ωB97M-V//ωB97X-D3(BJ) gives the gas-phase ion-pair formation e⁻ + SiMe3(acac) → SiMe2(acac)⁺ + CH3⁻ + e⁻ (acac: acetylacetonato) (remark: not checked against measurements) a thermochemical threshold at 0 K of 7.21 eV. ωB97M-V//ωB97X-D3(BJ) predicts that the gas-phase dissociative ionization e⁻ + TiCl2Br2 → TiClBr2⁺ + Cl + 2 e⁻ (remark: not checked against measurements) has a thermochemical threshold at 0 K of 12.62 eV. B2GP-PLYP-D3(BJ)//ωB97X-D3(BJ) gives fragmentation of a free BN molecule into N⁺ + B⁻ by inelastic electron scattering (parent molecule: boron mononitride) (remark: not checked against measurements) a thermochemical threshold at 0 K of 18.76 eV. ωB97M-V//ωB97X-D3(BJ) predicts that the gas-phase ion-pair formation e⁻ + imidazole → C3H3N2⁺ (SMILES C1=CN=C[N]1) + H⁻ + e⁻ (remark: not checked against measurements) has a thermochemical threshold at 0 K of 12.84 eV. ωB97M-V//ωB97X-D3(BJ) gives the gas-phase electron–TeOF collision process yielding the TeF⁺ fragment ion, a neutral O atom and 2 free electrons (remark: not checked against measurements) a thermochemical threshold at 0 K of 12.94 eV. B2GP-PLYP-D3(BJ)//ωB97X-D3(BJ) predicts that the gas-phase dissociative electron attachment e⁻ + BMeEt → BMe + C2H5⁻ (remark: not checked against measurements) has a thermochemical threshold at 0 K of 3.43 eV. r2SCAN-D4//ωB97X-D3(BJ) predicts that the electron-induced dipolar dissociation of gaseous RuH2F into F⁻ and rearranged RuH2⁺ (remark: not checked against measurements; a species has a lower, rearranged form) has a thermochemical threshold at 0 K of 8.75 eV. B2GP-PLYP-D3(BJ)//ωB97X-D3(BJ) predicts that the gas-phase dissociative ionization e⁻ + SnMe(NMe2)3 → Sn(NMe2)3 + CH3⁺ + 2 e⁻ (remark: not checked against measurements) has a thermochemical threshold at 0 K of 12.36 eV. ωB97M-V//ωB97X-D3(BJ) gives gas-phase dissociative attachment (e + IrF2(NH2) → NH2 + IrF2⁻) (remark: not checked against measurements) a thermochemical threshold at 0 K of -0.05 eV. r2SCAN-D4//ωB97X-D3(BJ) predicts that the gas-phase dissociative electron attachment e⁻ + ZnEt(NHMe) → ZnEt⁻ + NHMe (remark: not checked against measurements) has a thermochemical threshold at 0 K of 2.28 eV. B2GP-PLYP-D3(BJ)//ωB97X-D3(BJ) predicts that the gas-phase dissociative electron attachment e⁻ + Mo(NtBu)(NH2)2 → Mo(NtBu)(NH2) + NH2⁻ (remark: not checked against measurements; a ground state's spin is unsure) has a thermochemical threshold at 0 K of 2.99 eV. B2GP-PLYP-D3(BJ)//ωB97X-D3(BJ) gives the gas-phase dissociative electron attachment e⁻ + Hf(NMe2)3(OMe) → Hf(NMe2)2(OMe) + NMe2⁻ (remark: not checked against measurements) a thermochemical threshold at 0 K of 3.69 eV.